{"compound": "ZrSn3Se8", "space_group": "P-3m1", "system": "+1.5% biaxial strain in the (0001) plane", "method": "rVV10", "strain normal to the (0001) plane [%]": -1.518}
{"compound": "hexagonal WZrC2", "space_group": "P-6m2", "system": "+1.2% biaxial strain in the (0001) plane", "method": "DFT-PBEsol", "strain normal to the (0001) plane [%]": -0.403}
{"compound": "C14 Laves phase TiFe2", "space_group": "P63/mmc", "system": "-0.8% biaxial strain in the (0001) plane", "method": "DFT (LDA)", "strain normal to the (0001) plane [%]": 0.713}
{"compound": "trigonal VMo3S4Se4", "space_group": "P3m1", "system": "-0.5% biaxial strain in the (0001) plane", "method": "PBE+D3(BJ)", "strain normal to the (0001) plane [%]": 0.190}
{"compound": "trigonal GaInP2", "space_group": "P3m1", "system": "+1.6% biaxial strain in the (0001) plane", "method": "DFT-PBE", "strain normal to the (0001) plane [%]": -0.661}
{"compound": "trigonal SnGe2Te3", "space_group": "P-3m1", "system": "+1% biaxial strain in the (0001) plane", "method": "DFT-PBEsol", "strain normal to the (0001) plane [%]": -0.870}
{"compound": "trigonal Zn2HgMgS4", "space_group": "P3m1", "system": "+1.2% biaxial strain in the (0001) plane", "method": "DFT-PBE", "strain normal to the (0001) plane [%]": -0.838}
{"compound": "ScGa2AlO6", "space_group": "R3", "system": "+3% biaxial strain in the (0001) plane", "method": "DFT-PBE", "strain normal to the (0001) plane [%]": -2.053}
{"compound": "Ge2SbGaTe5", "space_group": "P3m1", "system": "+1.5% biaxial strain in the (0001) plane", "method": "rev-vdW-DF2", "strain normal to the (0001) plane [%]": -1.766}
{"compound": "trigonal MoWS3Te", "space_group": "P3m1", "system": "+1.5% biaxial strain in the (0001) plane", "method": "PBE+D3(BJ)", "strain normal to the (0001) plane [%]": -0.512}
{"compound": "HfSnSSe3", "space_group": "P3m1", "system": "-1.5% biaxial strain in the (0001) plane", "method": "PBE+D3(BJ)", "strain normal to the (0001) plane [%]": 0.817}
{"compound": "CdI2-type SnSe2", "system": "-1.5% biaxial strain in the (0001) plane", "method": "PBE+D3(BJ)", "strain normal to the (0001) plane [%]": 1.592}
{"compound": "soda niter (NaNO3)", "system": "-0.75% biaxial strain in the (0001) plane", "method": "DFT-PBEsol", "strain normal to the (0001) plane [%]": 0.911}
{"compound": "alpha-GeTe", "system": "+1.5% biaxial strain in the (0001) plane", "method": "DFT-PBE", "strain normal to the (0001) plane [%]": -1.453}
{"compound": "trigonal Hg2Sb2Te5", "space_group": "P-3m1", "system": "-1% biaxial strain in the (0001) plane", "method": "PBE+D3(BJ)", "strain normal to the (0001) plane [%]": 1.347}
{"compound": "rhombohedral InSc3N4", "space_group": "R-3m", "system": "+1.6% biaxial strain in the (0001) plane", "method": "DFT-PBE", "strain normal to the (0001) plane [%]": -0.751}
{"compound": "LaYO3", "space_group": "P-3m1", "system": "+3% biaxial strain in the (0001) plane", "method": "DFT-PBEsol", "strain normal to the (0001) plane [%]": -3.704}
{"compound": "trigonal ScLiS2", "space_group": "P3m1", "system": "+1.5% biaxial strain in the (0001) plane", "method": "PBE+D3(BJ)", "strain normal to the (0001) plane [%]": -1.614}
{"compound": "grattarolaite (Fe3PO7)", "space_group": "R3m", "system": "-0.75% biaxial strain in the (0001) plane", "method": "DFT-PBEsol", "remark": "not the ground state", "strain normal to the (0001) plane [%]": 0.758}
{"compound": "rhombohedral SnCdFe3", "space_group": "R3m", "system": "-0.75% biaxial strain in the (0001) plane", "method": "DFT-PBE", "strain normal to the (0001) plane [%]": 0.400}
{"compound": "trigonal Ni5Ru3Ge2Si2", "space_group": "P3m1", "system": "-0.8% biaxial strain in the (0001) plane", "method": "DFT-PBEsol", "strain normal to the (0001) plane [%]": 0.790}
{"compound": "Mo7RuN8", "space_group": "P-3m1", "system": "-0.5% biaxial strain in the (0001) plane", "method": "DFT-PBEsol", "strain normal to the (0001) plane [%]": 0.290}
{"compound": "hexagonal GaCuSe2", "space_group": "P63/mmc", "system": "-3% biaxial strain in the (0001) plane", "method": "DFT-PBEsol", "strain normal to the (0001) plane [%]": 1.054}
{"compound": "Fe3Co10Pt", "space_group": "P3m1", "system": "+1% biaxial strain in the (0001) plane", "method": "DFT-PBEsol", "strain normal to the (0001) plane [%]": -0.631}
{"compound": "trigonal CrHfSb2", "space_group": "P-3m1", "system": "-1% biaxial strain in the (0001) plane", "method": "DFT-PBEsol", "strain normal to the (0001) plane [%]": 1.325}
{"compound": "trigonal MnSiSb2", "space_group": "P3m1", "system": "+3% biaxial strain in the (0001) plane", "method": "DFT (LDA)", "strain normal to the (0001) plane [%]": -2.106}
{"compound": "rhombohedral GaIn3O6", "space_group": "R3", "system": "-2.4% biaxial strain in the (0001) plane", "method": "DFT-PBEsol", "strain normal to the (0001) plane [%]": 2.475}
{"compound": "Sn3S5Se", "space_group": "P3m1", "system": "+0.75% biaxial strain in the (0001) plane", "method": "PBE+D3(BJ)", "strain normal to the (0001) plane [%]": -0.710}
{"compound": "hexagonal GaInY2O6", "space_group": "P-6m2", "system": "+3% biaxial strain in the (0001) plane", "method": "DFT-PBEsol", "strain normal to the (0001) plane [%]": -3.426}
{"compound": "rhombohedral Sn3SSe5", "space_group": "R3", "system": "+0.75% biaxial strain in the (0001) plane", "method": "PBE+D3(BJ)", "strain normal to the (0001) plane [%]": -0.862}
{"compound": "rhombohedral ZnCs2SeSO6", "space_group": "R-3m", "system": "+0.5% biaxial strain in the (0001) plane", "method": "DFT-PBEsol", "strain normal to the (0001) plane [%]": -0.599}
{"compound": "hexagonal Nb5TaN6", "space_group": "P-6m2", "system": "-1.2% biaxial strain in the (0001) plane", "method": "DFT-PBE", "strain normal to the (0001) plane [%]": 0.640}